First-principles data

[r2SCAN] bcc Au, substitutional copper atom (CuAu), on 1 of 32 sublattice sites: density of states within about 0.4 eV of the Fermi level = 0.261 states/eV per atom
[LDA (VWN)] Mo4S4SeTe3 [No. 156], substitutional chlorine on the sulfur site (ClS) (site 3 of 4), 25% Cl-doped: density of states within about 0.4 eV of the Fermi level = 0.297 states/eV per atom
[PBE] S2Ta, substitutional phosphorus on the sulfur site (PS) in a sheet, on 1 of 24 sublattice sites (remark: doubtful): density of states within about 0.4 eV of the Fermi level = 0.604 states/eV per atom
[RPBE] Se6Ti2Zr, nanosheet (remark: doubtful): density of states within about 0.4 eV of the Fermi level = 0.208 states/eV per atom
[PW91] CMoNNb [No. 156], substitutional oxygen on the carbon site (OC), 25% O-doped: density of states within about 0.4 eV of the Fermi level = 0.423 states/eV per atom
[PBE] orthorhombic PtSi [No. 62], neutral hydrogen in an interstitial position (H_{i}), supercell of 32 atoms: density of states within about 0.4 eV of the Fermi level = 0.268 states/eV per atom
[PBEsol] NbWAl6 [Cmmm], neutral Al vacancy (site 3 of 3), 32-atom cell: density of states within about 0.4 eV of the Fermi level = 0.171 states/eV per atom
[LDA] PdPt3Si4 [No. 6], substitutional cobalt on the platinum site (CoPt) (site 2 of 3), 8.33% Co-doped, at a (010) biaxial strain of +1.5% (ordered structure's axes): density of states within about 0.4 eV of the Fermi level = 0.262 states/eV per atom